Calculated properties

Compound; Space group; System; Functional; Result
ZrNb2C3 (zirconium niobium carbide); Immm; -; DFT (r2SCAN); computed band gap 0.00 eV
CaTi7Co16Ge8 (calcium titanium cobalt germanide); Fm-3m; -; DFT (r2SCAN); volume 12.4 Å³/atom
ScNb4C4; C2/m; -; DFT (r2SCAN); magnetic moment 0.00 μB/atom
Sc3BC3; C2/m; -; DFT (r2SCAN); magnetic moment 0.00 μB/atom
HfTa3C4 (hafnium tantalum carbide); P2/c; -; DFT (r2SCAN); "shear modulus 225 GPa; Young's modulus 546 GPa"
BiGa2Se4; P4/nnc; -; DFT (r2SCAN); volume 28.0 Å³/atom
Sr2ZnO3; C2/c; -; DFT (r2SCAN); "elongation of the equilibrium shape 1.09; flatness of the equilibrium shape 1.218; share of the equilibrium shape on its main form of face 25 %; mean surface energy of the equilibrium shape 0.91 J/m²; formation energy of a 5 nm particle -2.423 eV per atom; sphericity of the equilibrium shape 0.92"
USn2; Cmmm; -; DFT (r2SCAN); magnetic moment 0.00 μB/atom
SmTaO4; P2/c; -; DFT (r2SCAN); bulk modulus 163 GPa
V16Si7CO56; R-3; start: r²SCAN; GW (G0W0@r2SCAN); computed band gap 4.02 eV
ZrB (zirconium boride); Pnma; -; DFT (r2SCAN); "shear modulus 144 GPa; Young's modulus 340 GPa"
Zr2InN; P63/mmc; -; hybrid DFT (HSE06); computed band gap 0.00 eV